Simulation summary

Formula	System	Theory	Remark	Result
Al(N,N'-dimethylacetamidinate)(C2H5) fragment on Al/Ni-terminated NiAl(110)	Me-amd: N,N'-dimethylacetamidinate	RPBE//rev-vdW-DF2	the same calculation in rev-vdW-DF2 missed its lab check	formation energy relative to Al(s), CH4(g), NH3(g) and H2(g) 5.71 eV
CHCHC(CHC)CHCH_ads on cobalt (0001)	-	optB88-vdW//rev-vdW-DF2	the same calculation in rev-vdW-DF2 missed its lab check	formation energy relative to CH4(g) and H2(g) 7.44 eV
V_O+H complex in a-InGaO with In:Ga = 1:1	mean over 5 sites with 3 In + 1 Ga around the site, Fermi level at the conduction band minimum, against ½O2 and ½H2	HSE06	a learned potential made the glass; not checked against measurements	E_form, charge state +1 3.34 eV
Mo(C2H5)F2 adsorbed on Mo(110)	-	optB88-vdW//rev-vdW-DF2	the same calculation in rev-vdW-DF2 missed its lab check	formation energy relative to Mo(s), CH4(g), HF(g) and H2(g) -1.03 eV
CCHCHC(C)C_ads on ruthenium (10-15)	-	RPBE//rev-vdW-DF2	the same calculation in rev-vdW-DF2 missed its lab check	formation energy relative to CH4(g) and H2(g) 8.47 eV
nitrogen-on-oxygen substitutional defect in amorphous indium-gallium-zinc oxide (In:Ga:Zn molar ratio of 3:2:1)	at an O site originally bonded to Ga at 1.85 Å, Ga at 1.97 Å, In at 2.25 Å, In at 2.63 Å, Fermi level at the conduction band minimum, against ½N2 and ½O2	HSE06	a learned potential made the glass; not checked against measurements, and a related check on crystals missed; a single hole may be bound too weakly; one site in one model	E_form, charge state 0 4.58 eV
CH3C(C)CH2 adsorbed on Mo/N-terminated β-Mo2N(001)	-	rev-vdW-DF2	this method missed its lab check	formation energy relative to CH4(g) and H2(g) 2.64 eV
CCHCHCHCHCO_ads on rhodium (111)	-	rev-vdW-DF2	this method missed its lab check	energy of formation from CH4(g), H2O(g) and H2(g) 5.58 eV
F on O's site in amorphous In-Ga-Zn oxide (In:Ga:Zn = 3:1:2)	at an O site originally bonded to Zn at 1.98 Å, Ga at 2.01 Å, In at 2.08 Å, In at 2.18 Å, Fermi level at the conduction band minimum, against ½F2 and ½O2	HSE06 (relaxed in HSE06)	a learned potential made the glass; not checked against measurements; one site in one model; may include the glass's own relaxation	E_form, charge state +1 -0.67 eV; E_form, charge state -1 0.28 eV
interstitial O in amorphous In-Ga-Zn oxide (In:Ga:Zn = 5:1:6)	at a site where it rests at charge 0 as a peroxide ion, with O bonded to Zn at 2.15 Å, In at 2.26 Å, Zn at 2.45 Å, and O bonded to Zn at 2.01 Å, In at 2.23 Å, Ga at 2.32 Å, Fermi level at the conduction band minimum, against ½O2	HISS	a learned potential made the glass; not checked against measurements, and a related check on crystals missed; one site in one model	E_form, charge state 0 0.64 eV; E_form, charge state -2 -0.88 eV
acac adsorbed on Si-terminated CoSi2(111)	acac: acetylacetonate	RPBE//rev-vdW-DF2	the same calculation in rev-vdW-DF2 missed its lab check	energy of formation from CH4(g), H2O(g) and H2(g) 6.26 eV
CH3CHCH surface species on an WSi2(112) slab (tetragonal, Si-terminated)	-	rev-vdW-DF2	this method missed its lab check	formation energy relative to CH4(g) and H2(g) 2.10 eV